Simulation summary

[DFT-r2SCAN] Zn2SnO4 (P4122) with Ta at 3.1×10²¹ cm⁻³ on 12.5% of Zn sites, charge-neutral periodic doping, site bonded to 6 oxygen atoms, cell fixed to the undoped r2SCAN lattice, dopant site symmetry 1, no spin-orbit interaction (remark: not checked against measurements; its carriers are neither clearly free nor bound): calculated average energy above E_V of the second-lowest minority-spin defect band in the gap = 1.91 eV, calculated E_min − E_VBM of the second-lowest minority-spin in-gap impurity band = 1.11 eV, calculated upper edge of the second-lowest minority-spin in-gap impurity band relative to the VBM = 2.27 eV, occupation of the second-lowest minority-spin in-gap impurity band = 100 %, localization on Ta of the next-to-lowest minority-spin impurity band in the gap = 6 %, fraction of the second-lowest minority-spin in-gap impurity band localized on the neighbors of Ta = 40 %
[DFT-r2SCAN] 3C-SiC (F-43m) with Cd on 3.12% of the Si sites (1.5×10²¹ cm⁻³), periodic array of neutral dopants, at the undoped r2SCAN lattice, no spin-orbit coupling (remark: not checked against measurements; the valence band edge is ill-defined): calculated average energy above E_V of the second-lowest minority-spin defect band in the gap = 0.71 eV, calculated E_min − E_VBM of the second-lowest minority-spin in-gap impurity band = 0.61 eV, calculated upper edge of the second-lowest minority-spin in-gap impurity band relative to the VBM = 0.81 eV, occupation of the second-lowest minority-spin in-gap impurity band = 4 %, localization on Cd of the next-to-lowest minority-spin impurity band in the gap = 18 %, fraction of the second-lowest minority-spin in-gap impurity band localized on the neighbors of Cd = 38 %